WC predicts that AuMgTa2 (space group Pmmm, orthorhombic) has a density of states within about 0.2 eV of the Fermi energy of 0.973 states/eV per atom and an average v_F of 3.312 10⁵ m/s.

vdW-DF-C09 predicts that AgCu3Ni2Sn2 (space group Pmm2) (+1.5% uniaxial strain along [100]) has a density of states within about 0.2 eV of the Fermi energy of 0.455 states/eV per atom.

LDA (VWN) gives Ag2In2Bi (space group P3m1) a density of states within about 0.2 eV of the Fermi energy of 0.408 states/eV per atom.

DFT-LDA gives N5Ti4Zr (space group C2/m, monoclinic) (-1% [010] uniaxial strain) a density of states within about 0.2 eV of the Fermi energy of 0.396 states/eV per atom.

GGA-PBEsol gives AgB2C2In (space group P-3m1, trigonal) (at 3 GPa) a density of states within about 0.2 eV of the Fermi energy of 0.188 states/eV per atom.

GGA-PBE gives N4ScTi3 (space group Pm-3m, cubic) (biaxial ε_∥ = -2%, (001) plane) a density of states within about 0.2 eV of the Fermi energy of 0.368 states/eV per atom, an energy relative to the unstrained structure of 16.66 meV atom⁻¹ and an average in-plane normal stress (+ tensile, − compressive) of -13.64 GPa.

DFT-LDA predicts that NbO4Ta (space group Cmmm, orthorhombic) has a density of states within about 0.2 eV of the Fermi energy of 0.485 states/eV per atom.

rSCAN gives B4CoFeNi2 (space group Pmm2, orthorhombic) (strained +4.5% in shear between [100] and [010]) a density of states within about 0.2 eV of the Fermi energy of 0.339 states/eV per atom, a spin polarization near the Fermi level of 5.16 % and a largest on-site spin moment of 1.712 μ_B.

GGA-PBEsol gives Au3Co3Sn2 (space group R-3m, rhombohedral) a density of states within about 0.2 eV of the Fermi energy of 0.900 states/eV per atom, a spin polarization near the Fermi level of -55.33 % and a largest on-site spin moment of 1.676 μ_B.

WC predicts that CrNbO4 (space group Cmmm) (+2.25% uniaxial strain along [010]) has a density of states within about 0.2 eV of the Fermi energy of 0.182 states/eV per atom, a spin polarization near the Fermi level of 90.94 % and a largest on-site spin moment of 2.520 μ_B.

GGA-PBE gives PdPtSi2 (space group Pmc2_1, orthorhombic) a density of states within about 0.2 eV of the Fermi energy of 0.276 states/eV per atom.

GGA-PBEsol predicts that O6ReSr2Ti (space group Fm-3m, cubic) has a density of states within about 0.2 eV of the Fermi energy of 0.409 states/eV per atom, a spin polarization near the Fermi level of 6.39 % and a largest on-site spin moment of 0.105 μ_B.